| compound | space group | theory | result |
|---|---|---|---|
| ScCuSe2 | C2/m | r2SCAN meta-GGA | mean Bader basin volume (Cu) 13.8 Å³; mean Bader basin volume (Sc) 10.8 Å³; mean Bader basin volume (Se) 29.8 Å³ |
| Ca2VN3 | Cmc21 | r2SCAN meta-GGA | mean Bader basin volume (Ca) 13.2 Å³; mean Bader basin volume (V) 8.1 Å³; mean Bader basin volume (N) 18.6 Å³ |
| Bi2InBa | P4/mmm | r2SCAN+rVV10 | mean Bader basin volume (Ba) 26.5 Å³; mean Bader basin volume (In) 29.7 Å³; mean Bader basin volume (Bi) 37.1 Å³ |
| PuPdBa2O6 | R-3 | r2SCAN+U | mean Bader basin volume (Ba) 22.4 Å³; mean Bader basin volume (Pd) 10.9 Å³; mean Bader basin volume (Pu) 14.9 Å³; mean Bader basin volume (O) 12.8 Å³ |
| ZnNiP4O12 | C2/c | r2SCAN+U | mean Bader basin volume (Zn) 8.7 Å³; mean Bader basin volume (Ni) 8.7 Å³; mean Bader basin volume (P) 2.8 Å³; mean Bader basin volume (O) 15.1 Å³ |
| SrCu2SbAs | P4/nmm | r2SCAN meta-GGA | mean Bader basin volume (Sr) 18.6 Å³; mean Bader basin volume (Cu) 15.5 Å³; mean Bader basin volume (Sb) 30.2 Å³; mean Bader basin volume (As) 22.8 Å³ |
| AgThPO | P4/nmm | r2SCAN meta-GGA | mean Bader basin volume (Th) 18.9 Å³; mean Bader basin volume (Ag) 17.2 Å³; mean Bader basin volume (P) 22.0 Å³; mean Bader basin volume (O) 11.7 Å³ |
| Al2ZnAu4Sc | R-3m | r2SCAN meta-GGA | mean Bader basin volume (Sc) 10.9 Å³; mean Bader basin volume (Au) 24.4 Å³; mean Bader basin volume (Zn) 11.0 Å³; mean Bader basin volume (Al) 8.2 Å³ |
| C3H5F6FeN4O3P | P-1 | r2SCAN+rVV10 | mean Bader basin volume (Fe) 11.0 Å³; mean Bader basin volume (C) 9.1 Å³; mean Bader basin volume (P) 2.2 Å³; mean Bader basin volume (O) 15.6 Å³; mean Bader basin volume (N) 13.8 Å³; mean Bader basin volume (H) 6.1 Å³ |
| CrB | Pnma | r2SCAN meta-GGA | mean Bader basin volume (Cr) 8.8 Å³; mean Bader basin volume (B) 8.1 Å³ |
| InNa2SbCl6 | R3 | r2SCAN+rVV10 | mean Bader basin volume (Na) 9.2 Å³; mean Bader basin volume (In) 31.2 Å³; mean Bader basin volume (Sb) 19.8 Å³; mean Bader basin volume (Cl) 34.2 Å³ |
| CsC2O2 | C2/m | r2SCAN meta-GGA | mean Bader basin volume (Cs) 35.9 Å³; mean Bader basin volume (C) 8.5 Å³; mean Bader basin volume (O) 18.8 Å³ |